{"formula": "H₂O(ad) → OH(ad) + H(ad) on EtCp/Ru(101̄5) (EtCp precoverage 1.8 × 10¹⁴ cm⁻²)", "case": "1.69 nm² surface supercell", "xc": "harmonic transition-state theory on RPBE//rev-vdW-DF2", "decadic logarithm of the forward rate coefficient in s⁻¹ at 200 °C": 7.4, "decadic logarithm of the forward rate coefficient in s⁻¹ at 300 °C": 8.3, "decadic logarithm of the forward rate coefficient in s⁻¹ at 400 °C": 9.0, "log10 of the reverse rate constant in s⁻¹ at 300 °C, per site at unit coverages": 1.0}
{"formula": "HCHO* → CH₂* + O* on Rh(100)", "xc": "harmonic transition-state theory on RPBE//rev-vdW-DF2", "decadic logarithm of the forward rate coefficient in s⁻¹ at 200 °C": 2.8, "decadic logarithm of the forward rate coefficient in s⁻¹ at 300 °C": 4.6, "decadic logarithm of the forward rate coefficient in s⁻¹ at 400 °C": 6.0, "log10 of the reverse rate constant in s⁻¹ at 300 °C, per site at unit coverages": 3.5, "log10 of the reaction probability per incident gas molecule at 300 °C": -7.3}